LiH₆AsO₆ [P3], gap: HSE06, wavelength: 589, thickness: 500 / r2SCAN+rVV10 / computed Kane energy at the minimum direct band gap 3.37 eV
scheelite strontium tungstate, gap: HSE06, wavelength: 589, thickness: 500 / r2SCAN meta-GGA / computed Kane energy at the minimum direct band gap 0.00 eV
BaCdAu₂(CN)₆ [P1], gap: HSE06, wavelength: 589, thickness: 500 / r2SCAN meta-GGA / computed Kane energy at the minimum direct band gap 2.92 eV
K₁₃Fe₄O₁₇ [P-1], gap: HSE06, wavelength: 589, thickness: 500 / r2SCAN+U / computed Kane energy at the minimum direct band gap 0.00 eV
AlSb [F-43m], gap: HSE06, wavelength: 589, thickness: 500 / r2SCAN+rVV10 / computed Kane energy at the minimum direct band gap 17.72 eV
Th₃As₄ [I-43d], gap: HSE06, wavelength: 589, thickness: 500 / r2SCAN meta-GGA / computed Kane energy at the minimum direct band gap 0.32 eV
Ba4P2O [Cmce], gap: G0W0, wavelength: 480, thickness: 500 / r2SCAN meta-GGA / computed Kane energy at the minimum direct band gap 0.84 eV
ThOS (thorium oxysulfide) [P4/nmm], gap: G0W0, wavelength: 589, thickness: 500 / r2SCAN+rVV10 / computed Kane energy at the minimum direct band gap 0.00 eV
ordered In₀.₂Al₀.₈P [R3m], gap: HSE06, wavelength: 589, thickness: 500 / r2SCAN meta-GGA / computed Kane energy at the minimum direct band gap 0.12 eV
Li₃Mg₂ZnN₃ [Imm2], gap: HSE06, wavelength: 400, thickness: 500 / r2SCAN meta-GGA / computed Kane energy at the minimum direct band gap 5.34 eV
Sb2Te2Se [R3m], gap: HSE06, wavelength: 589, thickness: 500 / r2SCAN+D4 / computed Kane energy at the minimum direct band gap 0.71 eV
BaS₂O₇ (barium pyrosulfate) [P-1], gap: HSE06, wavelength: 589, thickness: 500 / r2SCAN meta-GGA / computed Kane energy at the minimum direct band gap 0.01 eV